Calculations on Eu on Zn's site in ZnTaO3F (space group P-1) (in the growth that favours it most) with r2SCAN with HSE06 band edges yield an energy of defect formation with the Fermi level at the gap centre of 1.07 eV.

With r2SCAN with HSE06 band edges, we obtain for interstitial O in ZrSi2O6 (space group C2/c) (in the growth that favours it most) an energy of defect formation with the Fermi level at the gap centre of 2.71 eV.

With r2SCAN with HSE06 band edges, we obtain for C on P's site in Ba2MgGa2P4 (space group C2/m) (site 4i at 0.21 0 0.18, in the growth that favours it most) an energy of defect formation with the Fermi level at the gap centre of 2.23 eV.

With r2SCAN+rVV10 with HSE06 band edges, we obtain for the Va_Sb defect in CdInSbTe (space group R3m, No. 160) (at the allowed chemical potentials that minimize its formation energy) (remark: further charges may be stable) an energy of defect formation with the Fermi level at the gap centre of 1.97 eV.

With r2SCAN+rVV10 with HSE06 band edges, we obtain for the P_S defect in Rb2GeS3 (space group C2/m, No. 12) (at (0, 0.26, 0), Wyckoff 4g, synthesis conditions most conducive to this defect) an energy of defect formation with the Fermi level at the gap centre of 1.23 eV.

With r2SCAN with HSE06 band edges, we obtain for Ba on Cu's site in BaCuScS3 (space group Cmcm) (in the growth that favours it most) an energy of defect formation with the Fermi level at the gap centre of 5.44 eV.

With r2SCAN with HSE06 band edges, we obtain for the W_i defect in YWN3 (space group C2/c, No. 15) (at the allowed chemical potentials that minimize its formation energy) (remark: further charges may be stable) an energy of defect formation with the Fermi level at the gap centre of 2.47 eV.

With r2SCAN+rVV10 with HSE06 band edges, we obtain for the Se_As defect in LiBaAs (space group P-6m2, No. 187) (at the allowed chemical potentials that minimize its formation energy) an energy of defect formation with the Fermi level at the gap centre of -0.08 eV.